Relaxed structures from a DFT study of the step Si-O-H* + HfCl4 → Si-O-HfCl3* + HCl (earlier: SiCl4 binds at O-H and loses Cl as HCl, then H2O replaces the grafted group's Cl with OH, releasing HCl (three times)) on α-cristobalite SiO2(101) with 4.9 single silanols per nm²

They can include metastable forms, forms that only their symmetry keeps from distorting, and reference structures, such as a clean host or a free molecule. Many lattices were held, and may come from another functional. Learned potentials proposed many of the starting structures, and made any amorphous part.

A slab (18 H, 67 O and 33 Si atoms), relaxed in r2SCAN+rVV10 with the first 40 atoms held:
118
Lattice="12.8567 0 0 -2.0524 12.6918 0 0 0 21" pbc="T T F"
H 7.08 2.814 4.75
H 3.353 5.987 4.75
H -0.375 9.16 4.75
H 8.755 12.333 4.75
H 1.73 0.184 5.224
H 10.859 3.357 5.224
H 7.132 6.53 5.224
H 3.405 9.703 5.224
O 5.86 1.102 6.082
Si 6.589 2.542 6.105
O 2.133 4.275 6.082
Si 2.862 5.715 6.105
O 11.262 7.448 6.082
Si -0.866 8.888 6.105
O 7.535 10.621 6.082
Si 8.264 12.061 6.105
O 9.266 0.518 6.524
O 5.539 3.691 6.524
O 1.812 6.864 6.524
O 10.942 10.037 6.524
Si 2.254 0.294 6.593
O 0 2.816 6.648
Si 11.383 3.467 6.593
O 9.129 5.989 6.648
Si 7.656 6.64 6.593
O 5.402 9.162 6.648
Si 3.929 9.813 6.593
O 1.675 12.335 6.648
O 2.383 1.84 7.04
O 11.512 5.013 7.04
O 7.785 8.186 7.04
O 4.058 11.358 7.04
Si 5.232 0.017 7.095
Si 1.505 3.19 7.095
Si 10.634 6.363 7.095
Si 6.907 9.536 7.095
O 7.806 2.577 7.164
O 4.078 5.75 7.164
O 0.351 8.923 7.164
O 9.48 12.096 7.164
Si 9.105 1.718 7.602
O 10.41 2.672 7.617
Si 5.383 4.896 7.596
O 6.682 5.853 7.613
Si 1.651 8.064 7.605
O 2.951 9.024 7.615
Si 10.773 11.236 7.597
O -0.774 12.187 7.62
O 5.214 0.622 8.597
O 1.535 3.789 8.596
O 10.687 7.021 8.565
O 6.94 10.205 8.563
O 8.898 1.146 9.098
O 5.229 4.323 9.096
O 1.481 7.47 9.098
O 10.51 10.639 9.072
O 5.496 8.532 9.948
O 9.332 5.281 9.961
Si 10.052 6.729 10.012
Si 6.3 9.934 10.013
Si 4.632 0.434 10.091
O 0.164 2.133 10.117
Si 0.924 3.558 10.072
O 1.774 11.727 10.188
O -0.107 4.759 10.4
O 8.983 7.885 10.367
O 5.284 11.126 10.406
O 3.658 1.665 10.47
Si 9.464 1.317 10.608
Si 5.775 4.574 10.6
Si 1.991 7.675 10.625
O -0.306 10.124 10.639
Si 11.078 10.777 10.578
O 10.929 0.66 10.737
O 7.235 3.93 10.829
O 3.472 7.068 10.843
O 9.604 2.874 11.016
O 5.904 6.144 10.953
O 2.099 9.243 10.995
O -1.617 12.327 11.005
O 5.86 0.481 11.146
Si 12.454 1.012 11.143
Si 8.786 4.262 11.104
O 11.219 6.78 11.131
Si 5.01 7.482 11.088
O 7.476 9.92 11.122
Si 1.171 10.556 11.131
O 2.103 3.635 11.181
Si -0.328 5.913 11.516
Si 8.772 9.028 11.498
Si 5.099 12.279 11.523
O 8.446 0.546 11.602
Si 3.463 2.851 11.562
O 4.728 3.849 11.585
O 0.961 6.885 11.592
O 10.071 9.99 11.575
O 8.993 4.959 12.564
O 5.214 8.171 12.552
O 12.597 1.583 12.655
O 1.139 11.016 12.663
H 9.892 4.917 12.921
H 6.116 8.136 12.903
O 8.399 8.331 12.922
O -0.704 5.245 12.954
O 4.785 11.617 12.985
O 3.272 2.287 13.072
H 8.762 7.453 13.089
H 4.93 10.667 13.078
H 0.157 0.978 13.288
H -0.186 4.491 13.252
H 3.994 1.746 13.452
H 2.151 1.104 13.725
H 3.252 12.367 13.867
Si 1.058 11.865 14.031
O 1.869 0.23 14.067
O 4.469 0.086 14.153
O 0.884 10.754 15.196
H 0.691 11.069 16.081

A slab (18 H, 67 O and 33 Si atoms), relaxed in rev-vdW-DF2 with the first 40 atoms held:
118
Lattice="12.8567 0 0 -2.0524 12.6918 0 0 0 21" pbc="T T F"
H 7.08 2.814 4.75
H 3.353 5.987 4.75
H -0.375 9.16 4.75
H 8.755 12.333 4.75
H 1.73 0.184 5.224
H 10.859 3.357 5.224
H 7.132 6.53 5.224
H 3.405 9.703 5.224
O 5.86 1.102 6.082
Si 6.589 2.542 6.105
O 2.133 4.275 6.082
Si 2.862 5.715 6.105
O 11.262 7.448 6.082
Si -0.866 8.888 6.105
O 7.535 10.621 6.082
Si 8.264 12.061 6.105
O 9.266 0.518 6.524
O 5.539 3.691 6.524
O 1.812 6.864 6.524
O 10.942 10.037 6.524
Si 2.254 0.294 6.593
O 0 2.816 6.648
Si 11.383 3.467 6.593
O 9.129 5.989 6.648
Si 7.656 6.64 6.593
O 5.402 9.162 6.648
Si 3.929 9.813 6.593
O 1.675 12.335 6.648
O 2.383 1.84 7.04
O 11.512 5.013 7.04
O 7.785 8.186 7.04
O 4.058 11.358 7.04
Si 5.232 0.017 7.095
Si 1.505 3.19 7.095
Si 10.634 6.363 7.095
Si 6.907 9.536 7.095
O 7.806 2.577 7.164
O 4.078 5.75 7.164
O 0.351 8.923 7.164
O 9.48 12.096 7.164
Si 9.106 1.714 7.623
O 10.42 2.672 7.649
Si 5.385 4.892 7.618
O 6.692 5.854 7.646
Si 1.652 8.059 7.627
O 2.96 9.025 7.647
Si 10.774 11.231 7.619
O -0.764 12.187 7.652
O 5.218 0.632 8.61
O 1.543 3.797 8.61
O 10.69 7.031 8.576
O 6.944 10.215 8.574
O 8.876 1.13 9.126
O 5.218 4.306 9.125
O 1.469 7.452 9.128
O 10.494 10.622 9.1
O 9.333 5.265 9.977
Si 10.042 6.733 10.029
O 5.494 8.519 9.964
Si 6.289 9.939 10.03
Si 4.622 0.437 10.11
O 0.16 2.115 10.127
Si 0.916 3.557 10.09
O 1.771 11.712 10.203
O -0.14 4.757 10.409
O 8.949 7.888 10.375
O 5.249 11.129 10.414
O 3.623 1.667 10.486
Si 9.47 1.292 10.64
Si 5.786 4.554 10.637
Si 11.084 10.752 10.613
O 10.934 0.599 10.746
Si 1.999 7.651 10.663
O -0.298 10.069 10.658
O 7.246 3.875 10.86
O 3.482 7.014 10.873
O 5.951 6.133 10.995
O 2.138 9.227 11.044
O -1.577 12.309 11.048
O 9.651 2.855 11.057
Si 8.803 4.242 11.142
Si 5.023 7.465 11.126
O 5.845 0.505 11.191
Si 12.459 0.99 11.173
O 2.082 3.65 11.231
O 11.206 6.806 11.169
O 7.463 9.948 11.161
Si 1.178 10.536 11.167
Si 8.752 9.023 11.534
Si 3.449 2.848 11.607
O 4.73 3.845 11.641
Si -0.347 5.906 11.552
O 10.074 9.973 11.634
Si 5.08 12.273 11.563
O 8.448 0.532 11.66
O 0.963 6.868 11.652
O 9.002 4.954 12.611
O 5.216 8.171 12.599
O 12.576 1.578 12.695
O 1.125 11.004 12.707
H 9.916 4.912 12.966
O -0.753 5.218 12.991
H 6.129 8.127 12.956
O 8.352 8.306 12.959
O 4.753 11.591 13.028
O 3.261 2.268 13.127
H 8.71 7.412 13.115
H 4.894 10.628 13.107
H 0.152 0.972 13.335
H -0.247 4.437 13.277
H 3.996 1.721 13.505
H 2.146 1.112 13.793
H 3.248 12.341 13.932
O 1.842 0.23 14.134
Si 1.034 11.848 14.094
O 4.459 0.072 14.228
O 0.846 10.713 15.252
H 0.645 11.024 16.147

A slab (18 H, 67 O and 33 Si atoms), relaxed in PBEsol with the first 40 atoms held:
118
Lattice="12.8567 0 0 -2.0524 12.6918 0 0 0 21" pbc="T T F"
H 7.08 2.814 4.75
H 3.353 5.987 4.75
H -0.375 9.16 4.75
H 8.755 12.333 4.75
H 1.73 0.184 5.224
H 10.859 3.357 5.224
H 7.132 6.53 5.224
H 3.405 9.703 5.224
O 5.86 1.102 6.082
Si 6.589 2.542 6.105
O 2.133 4.275 6.082
Si 2.862 5.715 6.105
O 11.262 7.448 6.082
Si -0.866 8.888 6.105
O 7.535 10.621 6.082
Si 8.264 12.061 6.105
O 9.266 0.518 6.524
O 5.539 3.691 6.524
O 1.812 6.864 6.524
O 10.942 10.037 6.524
Si 2.254 0.294 6.593
O 0 2.816 6.648
Si 11.383 3.467 6.593
O 9.129 5.989 6.648
Si 7.656 6.64 6.593
O 5.402 9.162 6.648
Si 3.929 9.813 6.593
O 1.675 12.335 6.648
O 2.383 1.84 7.04
O 11.512 5.013 7.04
O 7.785 8.186 7.04
O 4.058 11.358 7.04
Si 5.232 0.017 7.095
Si 1.505 3.19 7.095
Si 10.634 6.363 7.095
Si 6.907 9.536 7.095
O 7.806 2.577 7.164
O 4.078 5.75 7.164
O 0.351 8.923 7.164
O 9.48 12.096 7.164
Si 9.108 1.717 7.62
O 10.419 2.673 7.637
Si 5.387 4.895 7.611
O 6.689 5.857 7.634
Si 1.654 8.062 7.623
O 2.957 9.027 7.635
Si 10.774 11.233 7.613
O -0.766 12.186 7.641
O 5.204 0.607 8.613
O 1.535 3.775 8.616
O 10.696 7.032 8.568
O 6.934 10.209 8.574
O 8.898 1.163 9.134
O 5.244 4.325 9.123
O 1.492 7.478 9.135
O 10.49 10.636 9.095
O 9.338 5.267 9.957
Si 10.046 6.73 10.014
O 5.451 8.553 9.968
Si 6.283 9.947 10.03
Si 4.622 0.445 10.119
Si 0.927 3.545 10.104
O 0.171 2.111 10.167
O 1.752 11.741 10.268
O -0.121 4.749 10.42
O 8.952 7.879 10.353
O 5.274 11.154 10.425
O 3.651 1.696 10.477
Si 5.782 4.602 10.638
Si 11.056 10.759 10.613
Si 9.463 1.334 10.656
Si 1.982 7.682 10.68
O -0.323 10.094 10.663
O 10.924 0.66 10.799
O 7.241 3.952 10.91
O 3.465 7.074 10.939
O 5.92 6.178 10.982
O 9.615 2.891 11.09
O 11.211 6.807 11.143
Si 5.01 7.512 11.147
O 2.09 9.252 11.074
O -1.621 12.305 11.066
O 5.856 0.526 11.175
Si 12.456 1.003 11.221
O 2.095 3.65 11.236
Si 8.804 4.294 11.157
O 7.46 9.93 11.151
Si 1.136 10.558 11.2
Si -0.351 5.907 11.54
Si 8.743 9 11.515
Si 3.471 2.866 11.601
O 4.725 3.888 11.631
O 0.948 6.876 11.647
O 10.054 9.958 11.621
Si 5.086 12.301 11.559
O 8.443 0.563 11.664
O 9.055 5.045 12.594
O 5.269 8.209 12.608
O 12.603 1.552 12.745
O 1.049 10.993 12.748
H 9.993 5.029 12.898
H 6.21 8.18 12.901
O 8.333 8.258 12.92
O -0.793 5.237 12.974
H 8.644 7.334 13.016
O 4.727 11.638 13.023
O 3.322 2.28 13.118
H 4.898 10.681 13.124
H 0.312 0.985 13.328
H -0.322 4.432 13.256
H 4.031 1.653 13.451
H 2.234 1.222 13.734
H 3.242 12.361 13.821
O 4.462 0.118 14.125
O 1.862 0.352 14.076
Si 1.012 11.925 14.075
O 0.823 10.873 15.303
H 0.623 11.253 16.172

A slab (3 Cl, 17 H, 1 Hf, 67 O and 33 Si atoms), relaxed in r2SCAN+rVV10 with the first 40 atoms held:
121
Lattice="12.8567 0 0 -2.0524 12.6918 0 0 0 23" pbc="T T F"
H 7.08 2.814 4.75
H 3.353 5.987 4.75
H -0.375 9.16 4.75
H 8.755 12.333 4.75
H 1.73 0.184 5.224
H 10.859 3.357 5.224
H 7.132 6.53 5.224
H 3.405 9.703 5.224
O 5.86 1.102 6.082
Si 6.589 2.542 6.105
O 2.133 4.275 6.082
Si 2.862 5.715 6.105
O 11.262 7.448 6.082
Si -0.866 8.888 6.105
O 7.535 10.621 6.082
Si 8.264 12.061 6.105
O 9.266 0.518 6.524
O 5.539 3.691 6.524
O 1.812 6.864 6.524
O 10.942 10.037 6.524
Si 2.254 0.294 6.593
O 0 2.816 6.648
Si 11.383 3.467 6.593
O 9.129 5.989 6.648
Si 7.656 6.64 6.593
O 5.402 9.162 6.648
Si 3.929 9.813 6.593
O 1.675 12.335 6.648
O 2.383 1.84 7.04
O 11.512 5.013 7.04
O 7.785 8.186 7.04
O 4.058 11.358 7.04
Si 5.232 0.017 7.095
Si 1.505 3.19 7.095
Si 10.634 6.363 7.095
Si 6.907 9.536 7.095
O 7.806 2.577 7.164
O 4.078 5.75 7.164
O 0.351 8.923 7.164
O 9.48 12.096 7.164
Si 9.106 1.719 7.601
O 10.41 2.672 7.617
Si 5.383 4.898 7.595
O 6.683 5.853 7.614
Si 1.649 8.064 7.604
O 2.952 9.022 7.616
Si 10.772 11.235 7.597
O -0.775 12.185 7.62
O 5.235 0.646 8.587
O 1.541 3.772 8.606
O 10.683 7.013 8.568
O 6.933 10.202 8.568
O 8.907 1.141 9.098
O 5.225 4.334 9.097
O 1.464 7.476 9.098
O 10.499 10.63 9.067
O 5.53 8.476 9.927
Si 4.605 0.376 10.048
O 9.351 5.247 9.961
Si 10.06 6.701 10.018
Si 6.312 9.888 10.018
O 1.766 11.655 10.013
O 0.148 2.094 10.089
Si 0.924 3.512 10.076
O -0.092 4.719 10.421
O 8.983 7.845 10.385
O 5.269 11.048 10.449
O 3.621 1.585 10.466
Si 9.465 1.299 10.612
Si 5.772 4.553 10.606
Si 1.983 7.664 10.623
O -0.316 10.091 10.622
Si 11.069 10.752 10.573
O 10.923 0.639 10.769
O 7.236 3.916 10.815
O 3.468 7.057 10.807
O 9.593 2.848 11.043
O 5.882 6.111 11.015
O 2.087 9.229 11.015
Si 1.169 10.556 11.049
O -1.617 12.299 11.004
O 5.803 0.373 11.139
Si 12.46 0.988 11.148
Si 8.786 4.245 11.111
O 11.235 6.752 11.127
Si 5.002 7.463 11.085
O 7.485 9.885 11.127
O 2.094 3.541 11.203
Si -0.318 5.884 11.526
Si 8.779 8.991 11.514
Si 5.083 12.252 11.503
O 8.427 0.507 11.577
Si 3.473 2.78 11.554
O 4.729 3.784 11.561
O 0.972 6.856 11.593
O 10.073 9.961 11.572
O 5.159 8.214 12.522
O 1.2 11.217 12.505
O -0.222 1.568 12.649
O 8.981 4.957 12.563
H 9.867 4.89 12.947
O 8.419 8.31 12.944
O -0.702 5.228 12.966
H 6.001 8.118 12.987
O 4.823 11.554 13.002
O 3.384 2.208 13.083
H 8.764 7.426 13.114
H 5.01 10.598 13.052
H 0.305 1.015 13.254
H -0.194 4.469 13.27
H 4.244 2.179 13.535
H 2.357 1.042 13.791
Si 0.771 11.6 14.013
O 1.872 0.229 14.058
Cl 6.496 1.663 14.068
O -0.027 10.334 14.617
O 2.18 11.904 14.773
Hf 4.03 12.212 15.068
H -0.499 10.431 15.446
Cl 5.114 10.146 15.523
Cl 6.137 0.308 17.258

A slab (3 Cl, 17 H, 1 Hf, 67 O and 33 Si atoms), relaxed in rev-vdW-DF2 with the first 40 atoms held:
121
Lattice="12.8567 0 0 -2.0524 12.6918 0 0 0 23" pbc="T T F"
H 7.08 2.814 4.75
H 3.353 5.987 4.75
H -0.375 9.16 4.75
H 8.755 12.333 4.75
H 1.73 0.184 5.224
H 10.859 3.357 5.224
H 7.132 6.53 5.224
H 3.405 9.703 5.224
O 5.86 1.102 6.082
Si 6.589 2.542 6.105
O 2.133 4.275 6.082
Si 2.862 5.715 6.105
O 11.262 7.448 6.082
Si -0.866 8.888 6.105
O 7.535 10.621 6.082
Si 8.264 12.061 6.105
O 9.266 0.518 6.524
O 5.539 3.691 6.524
O 1.812 6.864 6.524
O 10.942 10.037 6.524
Si 2.254 0.294 6.593
O 0 2.816 6.648
Si 11.383 3.467 6.593
O 9.129 5.989 6.648
Si 7.656 6.64 6.593
O 5.402 9.162 6.648
Si 3.929 9.813 6.593
O 1.675 12.335 6.648
O 2.383 1.84 7.04
O 11.512 5.013 7.04
O 7.785 8.186 7.04
O 4.058 11.358 7.04
Si 5.232 0.017 7.095
Si 1.505 3.19 7.095
Si 10.634 6.363 7.095
Si 6.907 9.536 7.095
O 7.806 2.577 7.164
O 4.078 5.75 7.164
O 0.351 8.923 7.164
O 9.48 12.096 7.164
Si 9.107 1.714 7.623
O 10.42 2.673 7.649
Si 5.385 4.893 7.616
O 6.693 5.855 7.646
Si 1.651 8.059 7.626
O 2.962 9.023 7.648
Si 10.773 11.23 7.618
O -0.765 12.187 7.652
O 5.236 0.656 8.599
O 1.545 3.781 8.619
O 10.684 7.022 8.581
O 6.935 10.214 8.578
O 8.891 1.121 9.126
O 5.214 4.313 9.124
O 1.454 7.456 9.127
O 10.487 10.611 9.094
O 5.528 8.467 9.947
O 9.347 5.239 9.987
Si 10.05 6.71 10.039
Si 6.302 9.898 10.036
O 1.769 11.644 10.035
Si 4.598 0.384 10.07
O 0.138 2.084 10.105
Si 0.912 3.517 10.095
O -0.126 4.727 10.429
O 8.954 7.857 10.4
O 3.588 1.593 10.484
O 5.232 11.056 10.459
Si 9.474 1.273 10.646
Si 5.785 4.533 10.638
O -0.302 10.039 10.645
Si 11.082 10.732 10.605
Si 1.995 7.64 10.66
O 10.931 0.576 10.787
O 7.247 3.857 10.843
O 3.482 7.001 10.835
O 5.935 6.101 11.048
O -1.568 12.288 11.036
O 9.643 2.831 11.079
Si 5.018 7.445 11.121
O 2.132 9.214 11.058
Si 1.183 10.536 11.087
O 5.791 0.408 11.186
Si 12.468 0.968 11.181
Si 8.801 4.222 11.151
O 11.222 6.783 11.169
O 7.473 9.921 11.166
O 2.071 3.564 11.251
Si 5.064 12.25 11.548
O 8.43 0.497 11.638
Si 3.456 2.784 11.597
O 4.729 3.787 11.617
Si -0.335 5.883 11.566
Si 8.762 8.999 11.554
O 10.08 9.957 11.631
O 0.977 6.844 11.653
O 8.983 4.935 12.618
O 5.164 8.201 12.573
O 1.202 11.203 12.553
O -0.23 1.554 12.696
H 9.883 4.874 13
O -0.74 5.207 13.007
H 6.024 8.109 13.031
O 8.374 8.308 12.989
O 4.787 11.532 13.048
O 3.371 2.202 13.138
H 4.983 10.566 13.089
H 8.74 7.423 13.171
H 0.306 0.993 13.307
H -0.23 4.434 13.307
H 4.247 2.177 13.587
H 2.366 1.033 13.849
O 1.861 0.219 14.122
Si 0.75 11.565 14.073
Cl 6.473 1.648 14.162
O -0.079 10.285 14.645
O 2.163 11.841 14.864
Hf 4.017 12.186 15.158
H -0.546 10.371 15.49
Cl 5.168 10.148 15.6
Cl 6.097 0.275 17.358

A slab (3 Cl, 17 H, 1 Hf, 67 O and 33 Si atoms), relaxed in PBEsol with the first 40 atoms held:
121
Lattice="12.8567 0 0 -2.0524 12.6918 0 0 0 23" pbc="T T F"
H 7.08 2.814 4.75
H 3.353 5.987 4.75
H -0.375 9.16 4.75
H 8.755 12.333 4.75
H 1.73 0.184 5.224
H 10.859 3.357 5.224
H 7.132 6.53 5.224
H 3.405 9.703 5.224
O 5.86 1.102 6.082
Si 6.589 2.542 6.105
O 2.133 4.275 6.082
Si 2.862 5.715 6.105
O 11.262 7.448 6.082
Si -0.866 8.888 6.105
O 7.535 10.621 6.082
Si 8.264 12.061 6.105
O 9.266 0.518 6.524
O 5.539 3.691 6.524
O 1.812 6.864 6.524
O 10.942 10.037 6.524
Si 2.254 0.294 6.593
O 0 2.816 6.648
Si 11.383 3.467 6.593
O 9.129 5.989 6.648
Si 7.656 6.64 6.593
O 5.402 9.162 6.648
Si 3.929 9.813 6.593
O 1.675 12.335 6.648
O 2.383 1.84 7.04
O 11.512 5.013 7.04
O 7.785 8.186 7.04
O 4.058 11.358 7.04
Si 5.232 0.017 7.095
Si 1.505 3.19 7.095
Si 10.634 6.363 7.095
Si 6.907 9.536 7.095
O 7.806 2.577 7.164
O 4.078 5.75 7.164
O 0.351 8.923 7.164
O 9.48 12.096 7.164
Si 9.11 1.717 7.618
O 10.418 2.674 7.636
Si 5.388 4.896 7.609
O 6.69 5.857 7.634
Si 1.653 8.062 7.623
O 2.958 9.025 7.635
Si 10.774 11.232 7.613
O -0.767 12.185 7.64
O 5.228 0.622 8.609
O 1.536 3.761 8.623
O 10.696 7.027 8.569
O 6.919 10.209 8.578
O 8.911 1.158 9.133
O 5.241 4.328 9.121
O 1.481 7.479 9.133
O 10.483 10.631 9.091
O 9.348 5.247 9.953
Si 10.053 6.712 10.016
O 5.473 8.511 9.952
Si 6.289 9.912 10.038
Si 4.596 0.39 10.086
O 0.15 2.082 10.144
Si 0.921 3.509 10.106
O 1.732 11.677 10.112
O -0.111 4.72 10.438
O 8.954 7.854 10.361
O 3.623 1.631 10.472
O 5.263 11.093 10.484
Si 5.782 4.582 10.636
Si 11.045 10.742 10.612
Si 9.465 1.327 10.659
Si 1.976 7.671 10.679
O -0.338 10.065 10.66
O 10.916 0.642 10.838
O 7.245 3.938 10.894
O 3.461 7.063 10.914
O 5.906 6.149 11.021
O 9.614 2.879 11.101
O 11.221 6.785 11.141
Si 5.005 7.494 11.144
O 2.078 9.24 11.086
Si 1.132 10.557 11.135
O -1.624 12.286 11.067
O 5.79 0.414 11.194
Si 12.458 0.987 11.23
O 2.086 3.571 11.25
Si 8.804 4.283 11.156
O 7.467 9.901 11.155
Si 8.748 8.972 11.527
O 8.416 0.556 11.642
Si 3.478 2.811 11.587
O 4.728 3.835 11.608
Si -0.346 5.885 11.551
O 0.955 6.853 11.647
O 10.051 9.94 11.62
Si 5.074 12.285 11.563
O 9.046 5.043 12.589
O 5.237 8.224 12.59
O 1.122 11.169 12.62
O -0.217 1.55 12.74
H 9.977 5.018 12.91
H 6.149 8.164 12.949
O 8.349 8.235 12.934
O -0.792 5.225 12.985
H 8.656 7.31 13.034
O 3.412 2.225 13.123
O 4.808 11.595 13.074
H 5.032 10.636 13.159
H 0.418 1.031 13.307
H -0.327 4.42 13.277
H 4.305 2.152 13.549
H 2.426 1.137 13.769
O 1.862 0.353 14.062
Si 0.68 11.658 14.103
Cl 6.371 1.683 14.157
O -0.2 10.465 14.762
O 2.101 11.924 14.88
Hf 3.959 12.214 15.135
Cl 5.017 10.133 15.546
H -0.667 10.643 15.593
Cl 6.142 0.279 17.324
